Computed values

Within r2SCAN, lead tin sulfide (PbSnS$_{2}$) [R$\bar{3}$m, #166] is found to have a lattice constant a of 4.169 Å, a lattice constant c of 20.43 Å, a density of 6.319 g/cm³, a mean distance to the nearest neighbour of 2.932 Å, a shortest distance from Sn to its first shell of neighbours of 2.915 Å and a longest distance from Sn to its first shell of neighbours of 2.915 Å. Experiment gives PbSnS2 (teallite, Pnma) a density of 6.36 g/cm³ (measured on mineral).
Within HSE06, GaAl$_{3}$BAs$_{5}$ [R3m, #160] (-1.5% biaxial strain parallel to (0001)) is found to have a theoretical band gap of 1.00 eV.
intermetallic PdIn$_{2}$ [P4/nmm, #129] was studied in HSE06, where its theoretical band gap equals 0.00 eV.
Al$_{4}$P$_{2}$AsSb [P$\bar{4}$2m, #111] was studied in PBEsol, where its volume equals 23.1 Å³ per atom.
In2Ga2AsP3 [P3m1] (on the lattice of In2Al2AsP3) was studied in rSCAN, where its theoretical band gap equals 0.47 eV.
fcc silver (-0.75% biaxial strain parallel to (110)) was studied in r2SCAN+D4, where its theoretical band gap equals 0.00 eV. Measurements on unstrained Ag (Fm-3m) find a band gap of 0 eV (a metal, no gap).
SrCaCoAl [Cm] was studied in HSE12, where its theoretical band gap equals 0.00 eV.
barium tin zinc antimonide (BaSnZnSb$_{2}$) [Cmc2$_{1}$, #36] (at 1 GPa) was studied in r2SCAN, where its volume equals 30.9 Å³ per atom.